DFT results

* HfGe (001) surface [Cmcm, no. 63], 9.6 Å film: r2SCAN E_surf 1.49 J/m2
* BaSrSi (100) surface [Pnma, no. 62], 4.2 Å film: r2SCAN E_surf 0.50 J/m2
* LiMgBN2 (100) surface [I-4m2, no. 119], 3.8 Å film: rMS-RPBEl (remark: doubtful: it includes the strain energy of another functional's geometry) E_surf 0.58 J/m2
* AgCu4 (101) surface [P4/mmm, no. 123], 10.6 Å film: BEEF-vdW (remark: doubtful: it includes the strain energy of another functional's geometry) E_surf 1.21 J/m2
* CsTl4I5 [Immm], (010) surface, 10.6 Å film: PET-OMat-S (machine-learned potential) E_surf 0.05 J/m2
* Mg2NiSi (10-10) surface [P6_3/mmc, no. 194], 3.5 Å film: r2SCAN E_surf 1.25 J/m2
* MnCo (10-10) surface [P-3m1, no. 164], 4.2 Å film: MEAM (force field) E_surf 1.64 J/m2
* ScAgSe2 (10-10) surface [P-3m1, no. 164], 13.4 Å film: MACE-MPA-0 (machine-learned potential) E_surf 0.47 J/m2
* Hf5RhSb2 [I4/mcm], (100) surface, 10.9 Å film: PBEsol E_surf 1.46 J/m2
* Heusler TiPd2Al [Fm-3m], (110) surface, 19.7 Å film: r2SCAN+SOC (remark: doubtful: it includes the strain energy of another functional's geometry) E_surf 1.58 J/m2
* PdNiF6 (10-10) surface [R-3, no. 148], 7.1 Å film: r2SCAN E_surf 1.18 J/m2
* LaIr4Ge6 (001) surface [I-42m, no. 121], 4.5 Å film: r2SCAN E_surf 1.30 J/m2
* Mn5Rh (10-10) surface [P-62m, no. 189], 11.3 Å film: HISS (remark: doubtful: it includes the strain energy of another functional's geometry) E_surf 2.28 J/m2
* Fe4Rh5Cu (101) surface [P4/mmm, no. 123], 11.7 Å film: HISS (remark: doubtful: it includes the strain energy of another functional's geometry) E_surf 2.33 J/m2
* IrCo4Ni2 (11-20) surface [R3m, no. 160], 5.1 Å film: PBEsol E_surf 2.75 J/m2
* Pt2Cu5Ge [Pbam], (100) surface, 13.1 Å film: HSEsol (remark: doubtful: it includes the strain energy of another functional's geometry) E_surf 1.79 J/m2
* HfOsAs (10-10) surface [P-62m, no. 189], 22.5 Å film: MS-B86bl (remark: doubtful: it includes the strain energy of another functional's geometry) E_surf 2.13 J/m2
* shcherbinaite (V2O5), (100) facet, 7.1 Å film: vdW-DF3-opt2 (remark: doubtful: it includes the strain energy of another functional's geometry) E_surf 0.57 J/m2
* KRhF6 [R-3m], (11-20) surface, 11.3 Å film: r2SCAN E_surf 0.11 J/m2
* Gd2Si2O7 [P21/c], (010) surface, 16.5 Å film: vdW-DF2 (remark: doubtful: it includes the strain energy of another functional's geometry) E_surf 1.03 J/m2
* Au3Ge2 (010) surface [P-1, no. 2], 21.0 Å film: LDA (remark: doubtful: it includes the strain energy of another functional's geometry) E_surf 0.98 J/m2
* SrPd2Sb2 (100) surface [P4/nmm, no. 129], 13.9 Å film: PET-MAD-S 1.6 (machine-learned potential) E_surf 0.69 J/m2
* Sr2CoCuP2 (11-20) surface [P-6m2, no. 187], 7.8 Å film: MS1 (remark: doubtful: it includes the strain energy of another functional's geometry) E_surf 0.60 J/m2
* Sc4ZrN5 (010) surface [Immm, no. 71], 8.9 Å film: PBEsol E_surf 1.44 J/m2
* Ni3AuSn6 [R-3m], (11-20) surface, 6.4 Å film: r2SCAN E_surf 0.85 J/m2
* TiAu2 (101) surface [I4/mmm, no. 139], 12.7 Å film: PET-OMat-S (machine-learned potential) E_surf 1.72 J/m2
* Ru4IrNiAl4 (110) surface [P4mm, no. 99], 8.3 Å film: PBEsol E_surf 2.44 J/m2
* IrRh2CoAl4 [R-3m], (11-20) surface, 8.3 Å film: r2SCAN E_surf 2.13 J/m2
* ordered In0.25Ga0.5Al0.25P (11-20) surface [P3m1, no. 156], 9.8 Å film: PBEsol+D3(BJ) (remark: doubtful: it includes the strain energy of another functional's geometry) E_surf 0.99 J/m2
* LaGa6 [P4/nbm], (101) surface, 11.8 Å film: PET-MAD-S 1.6 (machine-learned potential) (remark: doubtful) E_surf 0.84 J/m2
* NiTi (001) surface [Pnma, no. 62], 10.1 Å film: PET-OMat-S (machine-learned potential) E_surf 2.01 J/m2
* Sc6BiSe3 (100) surface [P2_1/m, no. 11], 10.0 Å film: rMS-RPBEl (remark: doubtful: it includes the strain energy of another functional's geometry) E_surf 0.82 J/m2